Simulation summary

With r2SCAN on HSE06 geometries, we obtain for the Ta-Y pair (Ta_Hf–Y_Hf) in baddeleyite-type hafnium dioxide (charge +1, spin 1/2, about C1 symmetry, nucleus: Hf with 7 O at 2.06 to 2.18 Å, 2.15 Å from the atom with the most spin) (remark: the isotropic part lacks core polarization) an isotropic component of the ¹⁷⁷Hf hyperfine tensor of -16.8 MHz and a ¹⁷⁷Hf anisotropic hyperfine parameter b (A∥ = a + 2b) of 0.60 MHz.